germanium (Fd$\bar{3}$m, No. 227), recoiling Ge atom, PKA coordinated by 4 Ge, 144-atom supercell, 0 K, recoil direction [-0.04 -0.73 1], 35° from the direction to a bonded neighbor, impact parameter 0.6 Å with the Ge atom 4.0 Å ahead, single trajectory, PKA energy 51.4 eV / r²SCAN molecular dynamics / recoil atom displacement after 669.55 fs 3.48 Å / recoil atom displacement after 999.03 fs 4.89 Å / recoil atom displacement after 1494.67 fs 4.41 Å